* amorphous InGaZnO4 (cooled at 270 K/ps), Ga atom (bonded to 4 O at 1.80 to 1.91 Å) (the higher in coupling of 2 such), defect-free, quenched sample 7: LAK on r²SCAN geometries (remark: such values missed their lab check; a learned potential made the glass) quadrupole coupling C_Q of ⁷¹Ga 24.1 MHz